With hybrid DFT (HSE06), we obtain for a (001)-oriented surface of chromium silver sulfide (Cr2AgS4) (C2/m) (15.8 Å film) an average DOS within approximately ±0.2 eV of the Fermi level of 0.129 states/eV per atom, a spin polarisation in the vicinity of the Fermi level of 96.19 % and a maximum local spin moment of 2.893 Bohr magnetons.